Crystal & Functional & Remark & Result \\
\hline
a single Cl adatom on bare WC(0001), ending in W & transition-state theory on r2SCAN+rVV10 & this method missed its lab check on barriers & per-path rate constant for hopping in the lowest-barrier direction at 25 °C 0.65 s⁻¹; per-path rate constant for hopping in the lowest-barrier direction at 100 °C 270 s⁻¹; per-path rate constant for hopping in the lowest-barrier direction at 250 °C 260000 s⁻¹; per-path rate constant for hopping in the lowest-barrier direction at 400 °C 1.2e+07 s⁻¹ \\
single Cr_ad on clean NiSi(010) (standard Pnma setting, b shorter than a and c) & transition-state theory on rev-vdW-DF2 with r2SCAN+rVV10's prefactor & the same calculation in r2SCAN+rVV10 missed its lab check on barriers; the adatom is metastable, as it's lower once it enters or rearranges the surface; the thin slab distorts; the surface is metastable, as it has a lower form & per-path rate constant for hopping in the lowest-barrier direction at 25 °C 0.00018 s⁻¹; per-path rate constant for hopping in the lowest-barrier direction at 100 °C 0.38 s⁻¹; per-path rate constant for hopping in the lowest-barrier direction at 250 °C 2300 s⁻¹; per-path rate constant for hopping in the lowest-barrier direction at 400 °C 280000 s⁻¹ \\
a single Au adatom on Rh(111) under 1.5% of biaxial compression & transition-state theory on r2SCAN+rVV10 with PBEsol's prefactor & not checked against measurements; the slab's magnetism may be an artefact; only a scale, as the barrier is under 3 kT & per-path rate constant for hopping in the lowest-barrier direction at 250 °C 7.2e+10 s⁻¹; per-path rate constant for hopping in the lowest-barrier direction at 400 °C 1.3e+11 s⁻¹ \\
single Ta atom adsorbed on Au(111) & transition-state theory on RPBE & the same calculation in r2SCAN+rVV10 missed its lab check on barriers; the adatom is metastable, as it's lower once it enters or rearranges the surface; the prefactor is assumed, and may be tenfold off; only a scale, as the barrier is under 3 kT & per-path rate constant for hopping in the lowest-barrier direction at 25 °C 1.5e+12 s⁻¹; per-path rate constant for hopping in the lowest-barrier direction at 100 °C 2.5e+12 s⁻¹; per-path rate constant for hopping in the lowest-barrier direction at 250 °C 4.9e+12 s⁻¹; per-path rate constant for hopping in the lowest-barrier direction at 400 °C 7.5e+12 s⁻¹ \\